Simulation summary

compound & space group & system & functional & remark & result & observed \\
\hline
Y$_3$Au$_2$ & - & film with its surfaces parallel to the (100) planes, around 8 angstroms thick, outermost gold swapped out for platinum & PBE & - & work function φ 3.35 eV & - \\
CuPt-ordered InGaSb$_2$ (11$\bar{2}$0) & - & film thickness 6.8 Å & PBE+D3 & - & E$_{vac}$ − E$_{CBM}$ 4.44 eV & - \\
Cu$_2$InGaSe$_4$ & I$\bar{4}$ & substitutional nickel on the copper site (site 1 of 2), 1 in every 8 substituted & LDA & - & total magnetization of the cell 1.071 Bohr magnetons; maximum local spin moment 0.610 Bohr magnetons & - \\
TiSnSe4 & P2/m & sheet, 2 layers & PBE+D3(BJ) & - & energy of cleavage 0.44 J/m² & - \\
zinc blende InP & - & - & GW (G0W0 from PBE) & - & calculated VBM–CBM gap 1.10 eV & band gap = 1.34 eV (zinc blende, 300 K) \\
α-LiAlO$_2$ (11$\bar{2}$0) & - & film thickness 12.7 Å & HSE06 & - & calculated minimum direct band gap 5.096 eV & - \\
FeNiB$_2$ & P2$_1$/m & - & PBEsol & - & average DOS within approximately ±0.2 eV of the Fermi level 0.388 states/eV per atom & - \\
monoclinic NaOH (110) & P2$_1$/m & film thickness 9.4 Å & AM05 & - & calculated minimum direct band gap 3.321 eV & - \\
Ti2CuAl3 & Cm & - & PBE & - & formation enthalpy -0.33 eV/atom & - \\
Ni2GeSi & P21/m & (010) surface, 10.1 Å film & SevenNet-l3i5 (machine-learned potential) & - & surface formation energy 1.41 J/m² & - \\
Mg$_2$GeSiN$_4$ & Pc & substitutional indium on the germanium site, 1 in every 4 substituted & PBEsol & - & calculated largest spacing between adjacent energy levels near the Fermi level 2.978 eV; calculated E$_{LUMO}$ − E$_{HOMO}$ 0.000 eV & - \\
W$_3$Ag (010) & Cmmm & film thickness 4.4 Å & PBEsol & - & work function φ 4.61 eV & - \\
InGaAlSb$_3$ (010) & Imm2 & film thickness 4.4 Å & PBEsol & - & surface formation energy 0.45 J/m² & - \\
TiSi$_3$C$_4$ & P3m1 & substitutional indium on the silicon site (site 1 of 3), 1 in every 12 substituted & PBE & doubtful & substitution energy 4.02 eV & - \\
Bi$_2$O$_2$Se (101) & I4/mmm & film thickness 7.5 Å & PBE & - & surface formation energy 0.34 J/m² & - \\
schafarzikite-type ZnSb$_2$O$_4$ & - & substitutional cadmium on the zinc site, 1 in every 4 substituted & r2SCAN+rVV10 & - & calculated largest spacing between adjacent energy levels near the Fermi level 3.062 eV; calculated E$_{LUMO}$ − E$_{HOMO}$ 3.062 eV & - \\